HSE06 run on h-BN in P63/mmc, C on N's site next to C on N's site, at the measured lattice, charge -1, spin 1/2, about C2v symmetry, nucleus: B with 2 N at 1.45 to 1.46 Å and 1 C at 1.50 Å, 1.5 Å from the atom with the most spin, mean of 2 alike finished: boron-11 quadrupole coupling constant (QCC) = 4.14 MHz, EFG asymmetry parameter η = 0.42, spin density integrated over the atom's Voronoi cell = 0.055 electrons, l = 1 component of the spin population in the atom's PAW sphere = 0.024 electrons